Co6MnP4 (P-6m2) by GGA-PBEsol → elastic constant C13 176.1 GPa, elastic constant C33 348.1 GPa, elastic constant C44 108.8 GPa, largest spin moment on one atom 3.535 μB, Poisson's ratio (Hill average) 0.307
PbLi2GeSe4 (I-42m) by GGA-PBEsol → elastic constant C13 29.47 GPa, elastic constant C33 47.78 GPa, elastic constant C44 17.43 GPa, Poisson's ratio (Hill average) 0.310, longitudinal speed of sound in a polycrystal 3.368 km/s, transverse speed of sound in a polycrystal 1.768 km/s
CaRbCsCl4 (I4mm) by GGA-PBEsol → elastic constant C13 9.89 GPa, elastic constant C33 39.88 GPa, elastic constant C44 3.65 GPa, Poisson's ratio (Hill average) 0.327, longitudinal speed of sound in a polycrystal 3.305 km/s, transverse speed of sound in a polycrystal 1.676 km/s
Ti2MgC (R3m) by GGA-PBEsol → elastic constant C13 33.17 GPa, elastic constant C33 181.4 GPa, elastic constant C44 10.25 GPa, Poisson's ratio (Hill average) 0.343
LuKO2 (P6_3/mmc) by GGA-PBEsol → elastic constant C13 34.58 GPa, elastic constant C33 166.8 GPa, elastic constant C44 35.30 GPa, Poisson's ratio (Hill average) 0.246, longitudinal speed of sound in a polycrystal 4.963 km/s, transverse speed of sound in a polycrystal 2.879 km/s
Ag2MgGeS4 (I-4) by GGA-PBEsol → elastic constant C13 57.15 GPa, elastic constant C33 78.78 GPa, elastic constant C44 21.97 GPa, Poisson's ratio (Hill average) 0.377, longitudinal speed of sound in a polycrystal 4.564 km/s, transverse speed of sound in a polycrystal 2.029 km/s
InAuSc (P-6m2) by GGA-PBEsol → elastic constant C13 54.29 GPa, elastic constant C33 124.2 GPa, elastic constant C44 36.21 GPa, Poisson's ratio (Hill average) 0.322, longitudinal speed of sound in a polycrystal 3.931 km/s, transverse speed of sound in a polycrystal 2.015 km/s
HfZrBi (I4mm) by GGA-PBEsol → elastic constant C13 65.89 GPa, elastic constant C33 190.8 GPa, elastic constant C44 67.18 GPa, Poisson's ratio (Hill average) 0.277, longitudinal speed of sound in a polycrystal 3.968 km/s, transverse speed of sound in a polycrystal 2.203 km/s
HfMgAs2 (R-3m) by GGA-PBEsol → elastic constant C13 60.46 GPa, elastic constant C33 129.3 GPa, elastic constant C44 47.26 GPa, Poisson's ratio (Hill average) 0.273, longitudinal speed of sound in a polycrystal 4.464 km/s, transverse speed of sound in a polycrystal 2.494 km/s
Ir4Mn (I4/m) by r²SCAN (remark: not the ground state) → elastic constant C13 203.7 GPa, elastic constant C33 471.1 GPa, elastic constant C44 223.1 GPa, largest spin moment on one atom 3.630 μB, Poisson's ratio (Hill average) 0.245, longitudinal speed of sound in a polycrystal 5.267 km/s
CrSb3S8 (R-3m) by rVV10 → elastic constant C13 12.89 GPa, elastic constant C33 37.45 GPa, elastic constant C44 9.63 GPa, largest spin moment on one atom 2.171 μB, Poisson's ratio (Hill average) 0.258
GaCo3Fe2 (P-3m1) by GGA-PBEsol → elastic constant C13 114.7 GPa, elastic constant C33 418.0 GPa, elastic constant C44 89.56 GPa, largest spin moment on one atom 2.802 μB, Poisson's ratio (Hill average) 0.292, longitudinal speed of sound in a polycrystal 6.289 km/s
Sn2V (P6_222) by GGA-PBEsol → elastic constant C13 60.02 GPa, elastic constant C33 226.3 GPa, elastic constant C44 60.75 GPa, largest spin moment on one atom 0.479 μB, Poisson's ratio (Hill average) 0.253, longitudinal speed of sound in a polycrystal 4.787 km/s
Ni4CoFe (P3m1) by GGA-PBEsol → elastic constant C13 120.3 GPa, elastic constant C33 419.4 GPa, elastic constant C44 72.21 GPa, largest spin moment on one atom 2.382 μB, Poisson's ratio (Hill average) 0.316